We ran DFT (LDA) on Zn2C in P-3m1 and found that its lowest optical-branch frequency at the BZ center (negative for an imaginary mode) is 164.0 cm⁻¹.
When cubic GaNi3 in Pm-3m is calculated with DFT (LDA), the net spin moment is 0.2 μB per atom. Experimentally, GaNi3 (Pm-3m) has a saturation moment per atom of 0.122 μB (doped with 1 at.% Fe; printed per Fe atom, magnetization).
When rhombohedral Mg4SSe3 in R3m is calculated with TASK, the calculated lowest direct bandgap is 5.033 eV.
When tetragonal WK2O4 in I-42m is calculated with DFT (PBEsol), the electron effective mass is 0.72 mₑ.
When orthorhombic Hg2Cd3S4Te in Imm2 (-1.5% isotropic strain within the (100) plane) is calculated with PET-MAD-S 1.6 (machine-learned potential), the strain energy Es is 2.968 meV atom⁻¹ and the mean in-plane stress (negative in compression) is -1.159 GPa.
We ran DFT (PBEsol) on SrZn4S5 in C2/m (remark: doubtful) and found that its mean electronic dielectric constant ε∞ is 8.806 and its long-wavelength refractive index n∞ averaged over polarisation directions is 2.967.
We ran hybrid DFT (HSE06) on trigonal Al2Ga2AsSb3 in P3m1 (-1% isotropic strain within the (11-20) plane) and found that its average volume per atom is 27 Å^3/atom.
When trigonal HgCd3STe3 in P3m1 is calculated with BEEF-vdW, the average volume per atom is 35 Å^3/atom.
When ZrMo3B4 in Pmm2 is calculated with DFT (r2SCAN), the electronic density of states near the Fermi level (within about 0.2 eV) is 0.354 states/eV per atom.
When rhombohedral SnK2TeO6 in R3 is calculated with DFT (PBEsol), the ΔEf is -1.6 eV per atom.
When tetragonal Zn3PdRh2 in P4/mmm is calculated with hybrid DFT (HSE06), the stiffness matrix element C33 is 236.4 GPa, the stiffness matrix element C44 is 94.96 GPa, the Poisson's ratio (Voigt–Reuss–Hill average) is 0.309, the longitudinal sound speed in the polycrystalline material is 5.106 km/s, the isotropic aggregate VS is 2.686 km/s and the Debye temperature derived from elastic moduli is 374.4 K.
When D022 Al3Nb in I4/mmm ((110)-plane biaxial strain: -2.4%, cell clamped out of plane) is calculated with DFT (LDA), the electronic density of states near the Fermi level (within about 0.2 eV) is 0.155 states/eV per atom and the mean Fermi speed is 2.907 10⁵ m/s.